Calculated properties

## ZnNiH3 (Pm-3m)
DFT-HSE06 results
lowest optical-branch frequency at the BZ center (negative for an imaginary mode): -81.31 1/cm

## Li4NCl (#166), (0001)-plane biaxial strain: +0.5%
DFT-PBEsol results
lowest optical-branch frequency at the BZ center (negative for an imaginary mode): 136.5 1/cm
orientation-averaged phonon thermal conductivity at 300 K: 3.020 W/(m K)
lattice thermal conductivity perpendicular to the c axis at 300 K: 3.263 W/(m K)
c-axis lattice thermal conductivity at 300 K: 2.536 W/(m K)
average lattice thermal conductivity of the isotopically pure crystal at 300 K: 3.053 W/(m K)

## WC-type NbN, sheared by +1.2% between the [11-20] and [0001] axes
DFT-r2SCAN results
lowest optical-branch frequency at the BZ center (negative for an imaginary mode): 511.2 1/cm

## Y2MgGeO6 (#148)
DFT-HSE06 results
lowest optical-branch frequency at the BZ center (negative for an imaginary mode): 81.32 1/cm

## MoNiO3 (#148), (0001)-plane biaxial strain: -2%
DFT-PBEsol results
lowest optical-branch frequency at the BZ center (negative for an imaginary mode): 96.49 1/cm

## TaHf3P (#221)
MACE-MPA-0 (machine-learned potential) results
lowest optical-branch frequency at the BZ center (negative for an imaginary mode): -75.79 1/cm

## Bi2CdSr2 (#36), fixed Sr2MgBi2 cell
PET-OMat-S (machine-learned potential) results
lowest optical-branch frequency at the BZ center (negative for an imaginary mode): 39.60 1/cm

## CaLi2I4 (#12)
PET-OMat-S (machine-learned potential) results
lowest optical-branch frequency at the BZ center (negative for an imaginary mode): 29.22 1/cm

## CoPtSr2Si2 (#115)
DFT-PBEsol results
lowest optical-branch frequency at the BZ center (negative for an imaginary mode): 95.80 1/cm

## Al2Ga3P4Sb (#160)
DFT-r2SCAN results
lowest optical-branch frequency at the BZ center (negative for an imaginary mode): 44.69 1/cm
orientation-averaged phonon thermal conductivity at 300 K: 23.98 W/(m K)
lattice thermal conductivity perpendicular to the c axis at 300 K: 30.68 W/(m K)
average lattice thermal conductivity of the isotopically pure crystal at 300 K: 24.50 W/(m K)

## BiAlCu2O6 (#146)
DFT-r2SCAN results
lowest optical-branch frequency at the BZ center (negative for an imaginary mode): -525.6 1/cm

## 1T-SnSe2 (#164)
optB88-vdW results
lowest optical-branch frequency at the BZ center (negative for an imaginary mode): 116.6 1/cm

## Ag2AuHf (#139)
DFT-PBEsol results
lowest optical-branch frequency at the BZ center (negative for an imaginary mode): 103.0 1/cm
ab-plane electron-phonon resistivity at 300 K: 22.93 μΩ·cm
phonon contribution to the c-axis resistivity at 300 K: 53.17 μΩ·cm
electron-phonon interaction constant lambda: 0.455
electronic mean free path ℓ at 300 K: 5.478 nm

## Sr6PtAg (Amm2)
PET-OMat-S (machine-learned potential) results
lowest optical-branch frequency at the BZ center (negative for an imaginary mode): 31.98 1/cm

## MgBaSbF (#129)
DFT-r2SCAN results
lowest optical-branch frequency at the BZ center (negative for an imaginary mode): 63.39 1/cm
⟨ε_∞⟩: 6.264
orientationally averaged refractive index in the long-wavelength limit: 2.503

## ScWO4 (Cmmm)
DFT-r2SCAN results
lowest optical-branch frequency at the BZ center (negative for an imaginary mode): 115.6 1/cm